DFT results

Calculations on Ca4Co3NiO4 (Fmmm) with PBEsol+DMFT yield a calculated E_g of 0.00 eV.
Calculations on AuAg5 (P-62m) with HSE06 yield a calculated E_g of 0.00 eV.